Calculated properties

With spin-polarised G₀W₀@r2SCAN (with r2SCAN+U's spin-orbit coupling added), we obtain for SrV2O5 (Pmmn) (start: r²SCAN) a band gap by G0W0 from r2SCAN with spin-orbit coupling of 2.54 eV, a splitting of the conduction edge between the spins by G0W0 from r2SCAN with spin-orbit coupling of 0.00 eV and a margin from the conduction edge up to the lowest empty d level by G0W0 from r2SCAN with spin-orbit coupling of 0.00 eV.